First-principles data

| Compound | Space group | Case | Method | Remark | Result |
|---|---|---|---|---|---|
| α-cristobalite SiO₂(101) slab with single (Q3) silanols at a coverage of 4.9 nm⁻² | - | O atom (in C2H8HfInO3; bonded to H and Hf; accepting an H bond from O) of the adsorbed product of the step Hf-O-H* + InMe3 → Hf-O-InMe2* + CH4 (earlier: HfCl4 binds at O-H and loses Cl as HCl, then H2O replaces the grafted group's Cl with OH, releasing HCl (three times)), adsorption density 0.61 nm⁻² | r2SCAN ΔSCF on r2SCAN+rVV10 geometries | not checked against measurements; the product may have lower forms | O 1s CLS relative to O coordinated to 2 H in an isolated H₂O molecule -2.22 eV; O 1s XPS shift due to initial-state effects, relative to O with 2 bonded H neighbors in H₂O vapor 0.35 eV; final-state contribution to the O 1s core-level shift relative to O bonded to 2 H in gas-phase H₂O -2.57 eV |
| Al–Si co-doped polar o-phase HfO₂ (Pca2_1) with Al on 6.25% and Si on 3.12% of cation sites, compensated by vacancies on 1.56% of O sites | - | 0 GPa, Hf₂₉Al₂SiO₆₃ quasirandom supercell, single configuration | r2SCAN+rVV10 | - | CN_eff(O) 3.2; mean bond length around O 2.084 Å |
| monoclinic hafnium oxide | P2₁/c, no. 14 | Hᵢ-F_O, charge +1, spin 1/2, on the O site with 3 Hf at a mean 2.08 Å, about C1 symmetry, nucleus: Hf with 7 O at 2.03 to 2.29 Å, 3.53 Å from the atom with the most spin | PBEsol on HSE06 geometries | hardly checked against measurements for such a metal; this charge is never the stable one; the orbital term is left out, and may be large; the isotropic part lacks core polarization | isotropic hyperfine coupling constant of ¹⁷⁷Hf 13.7 MHz; b(¹⁷⁷Hf) in A∥ = a + 2b -0.45 MHz |
| the reaction SiH3Cl* → SiH3* + Cl* on Si/Ti-terminated Ti5Si3(0001) | - | - | rev-vdW-DF2 | not checked against measurements; the program warned about an electronic state | reaction energy with each species adsorbed separately -1.52 eV |
| amorphous InGaZnO4 (cooled at 270 K/ps) | - | O atom (bonded to 2 Ga and 1 Zn; 2.59 Å from the defect) at interstitial H (charge +1; as a hydroxyl; nearest metals Ga at 2.6 Å, Zn at 2.7 Å, In at 2.7 Å, In at 3.0 Å and In at 3.0 Å) | DFT (r2SCAN) | not checked against measurements; a learned potential made the glass; includes a lasting rearrangement of the glass; without the cell's charged background, about 0.2 eV higher per unit of positive charge; with the core hole its sign may differ | O 1s XPS binding energy shift (initial-state approximation) referenced to the mean of all O sites in the defect-free film 0.03 eV; initial-state O 1s core-level binding energy shift relative to the same atom in the defect-free structure -0.23 eV |
| Ti(N(CH₃)₂)2Cl₂ + AlH₃ → Ti(N(CH₃)₂)2Cl + AlH₃Cl (all species adsorbed on Al₃Ti(110), Al termination) | - | - | harmonic transition-state theory on r2SCAN+rVV10//rev-vdW-DF2 | the same calculation in rev-vdW-DF2 missed its lab check on barriers | log10 of the forward rate coefficient in s⁻¹ per surface site at 200 °C, for unit coverages of the reactants 6.0; log10 of the forward rate coefficient in s⁻¹ per surface site at 300 °C, for unit coverages of the reactants 7.3; log10 of the forward rate coefficient in s⁻¹ per surface site at 400 °C, for unit coverages of the reactants 8.2; log10 of the reverse rate constant in s⁻¹ at 300 °C, per site at unit coverages 5.0 |
| PdAl | P213 | (110) surface, outer planes as cut: Pd/Pd/AlPd/Al at depths of 0.0/0.3/1.0/1.7 Å | optB88-vdW//rev-vdW-DF2 | not checked against measurements | work function 4.75 eV |
| wet-etch step in which HF and H₃O⁺ in water jointly break the In-N bond of the InN cluster model In(OH)₂(H₂O)-NHIn(OH)₂(H₂O) | - | extra explicit H2O: 3, etchant: 1 mol/L, preassociated, pathway: metal binds incoming ligand first | LC-ωPBE-D3(BJ)/SMD//B3LYP-D4 | this method missed its lab check; includes the metal's uptake of water; the metal may hold too few waters; forms with a further bridge, which can be much lower, were left out | relative Gibbs energy of the pre-reactive complex (25 °C, separated reactants as zero) -110.7 kJ mol⁻¹; G(TS1) − G(separated reactants) for In–F formation at 25 °C -84.7 kJ mol⁻¹; intermediate free energy referenced to the free reactants (bond not yet broken, entering group other than water bonded to the metal, 25 °C) -117.7 kJ mol⁻¹; Gibbs free energy ΔG at 25 °C of the second transition state, in which the In–N bond breaks and H is transferred, referenced to infinitely separated reactants -48.0 kJ mol⁻¹; free energy of the product complex with respect to the isolated reactants at 25 °C -115.0 kJ mol⁻¹ |
| amorphous TiO2 with 4.1 OH per nm² | - | tetrakis(dimethylamido)hafnium adsorbed on a full inhibitor layer of butanethiol (bound by BuSH + OH* → C4H9S* + H2O; 2.7 per nm²), 1.46 nm² cell | transition-state theory on rev-vdW-DF2//r2SCAN+rVV10 | not checked against measurements; one patch of a glass that a learned potential made; with estimated vibrations | Arrhenius E_des for intact molecular desorption at 250 °C 1.51 eV; log10(k_des/s⁻¹) for molecular desorption at 150 °C 4.9; log10(k_des/s⁻¹) for molecular desorption at 250 °C 8.4; log10(k_des/s⁻¹) for molecular desorption at 350 °C 10.7 |
| amorphous gallium-zinc oxide (5:1 Ga:Zn) | - | O atom (bonded to 2 Ga and 1 Zn; 3.89 Å from the defect) at an O vacancy holding two H (charge 0; as two H on metals; the missing O was bonded to 3 Ga; nearest metals Ga at 1.6 Å, Ga at 2.0 Å, Ga at 2.1 Å, Ga at 3.5 Å and Ga at 3.5 Å) | DFT (r2SCAN) | not checked against measurements; a learned potential made the glass; with the core hole its sign may differ | O 1s XPS binding energy shift (initial-state approximation) referenced to the mean of all O sites in the defect-free film -0.25 eV; initial-state O 1s core-level binding energy shift relative to the same atom in the defect-free structure -0.14 eV |
| the aqueous cleavage of the Si-H bond of Si(SiH3)2(OH)-H (a cluster model of silicon) by HF2⁻ | - | 3 further explicit waters, etchant at 1 mol/L, associative path | ωB97M-V/SMD//B3LYP-D4 | this method missed its lab check | overall free-energy barrier ΔG‡ (25 °C, largest climb from the reactants or any earlier minimum) 50.7 kJ mol⁻¹; log10(k_Eyring/s⁻¹) per bond at 25 °C with 1 mol/L etchant 3.9; Eyring log(k2/M⁻¹ s⁻¹) per bond at 25 °C and infinite dilution 3.9 |
| wurtzite aluminum nitride | - | Si_Al, q = 0, S = 1/2, approximate Cs symmetry | PBEsol on HSE06 geometries | this charge is never the stable one | total spin population on the Al atoms 0.41 electrons; total spin population on the N atoms 0.42 electrons; total spin population on the Si atoms 0.17 electrons |
| the reaction MoCp(CO)2* → Mo(CO)2* + (Cp)* on Mo(110) precovered with 11.4 O per nm² | - | 1.75 nm² cell | rev-vdW-DF2 | this method puts whole depositions too far uphill; the layer rearranges into a higher form than its reference, and a lower one may exist; the layer has a lower arrangement that the search missed | reaction energy with each species adsorbed separately 1.81 eV |
| Ta | Im-3m | under a constant hydrostatic tension of 2 GPa, in tension along [100], other stresses relaxed, stress and strain counted from the hydrostatic state | DFT (r2SCAN) | - | enthalpy change ΔH at a tensile strain of 1% 0.7 meV per atom; enthalpy change ΔH at a tensile strain of 2.5% 4.6 meV per atom; enthalpy change ΔH at a tensile strain of 5% 18.4 meV per atom; enthalpy change ΔH at a tensile strain of 7.5% 39.4 meV per atom; enthalpy change ΔH at a tensile strain of 10% 65.3 meV per atom; enthalpy change ΔH at a tensile strain of 12.5% 95.4 meV per atom |
| the gas-phase reaction La(dmamp)3 → La(dmamp)2 + dmamp | - | dmamp: 1-dimethylamino-2-methyl-2-propoxo | ωB97M(2)//PBE0-D3(BJ) | not checked against measurements; the functionals disagree widely | ΔH_diss(298 K) of the bond 514.9 kJ mol⁻¹ |
| the gas-phase reaction HN(CH3)2 + SiH(OSiH3)3 → H2 + Si(OSiH3)3(N(CH3)2) | - | second reactant: a molecular model of a hydride; surface modeled: silica | PW6B95-D3(BJ)//ωB97X-D3(BJ) | not checked against measurements | enthalpy change from reactants to products at 298 K -64.3 kJ mol⁻¹ |